Calculated properties

[DFT-PBEsol] NiAs-type MgTe (P63/mmc), +1% biaxial strain in the (10-10) plane: hole mass (harmonic mean over directions) = 0.312 m_e, energy relative to the unstrained cell = 1.346 meV/atom, mean in-plane stress, positive in tension = 0.857 GPa